{"compound": "the reaction SiH3F* → SiH3* + F* on Si-terminated C54-TiSi2(111)", "method": "RPBE//rev-vdW-DF2", "remark": "not checked against measurements", "reaction energy E_rxn, non-interacting separate adsorbates [eV]": -0.08}
{"compound": "hydroxylated (101) face of α-cristobalite (SiO2) bearing 4.9 Q³ silanols per nm²", "system": "etch step (*O)2SnF2 + H2O(g) → (*O)SnF2(OH) + *OH (H2O breaking the Sn-O back bond; once the site has reacted with 1 HF; Sn in place of the reacting Si atom; the site also has a dative bond to *OH), in-plane cell area of 1.63 nm²", "method": "HSE06-D3(BJ)//r2SCAN+rVV10", "remark": "not checked against measurements; other bonds change too", "ΔE_r for the best of the sites examined (separated reactants to product) [eV]": -0.40}
{"compound": "surface reaction CHCHCHCHC_ads → CCHCHCHC_ads + H_ads on single-crystal Ru(10-11)", "method": "RPBE//rev-vdW-DF2", "remark": "not checked against measurements", "reaction energy E_rxn, non-interacting separate adsorbates [eV]": -0.33}
{"compound": "the reaction SiH2N(CH3)2* → SiHN(CH3)2* + H* on Si-terminated IrSi(011) (axes b < a < c)", "method": "r2SCAN+rVV10//rev-vdW-DF2", "remark": "not checked against measurements", "reaction energy E_rxn, non-interacting separate adsorbates [eV]": -0.28}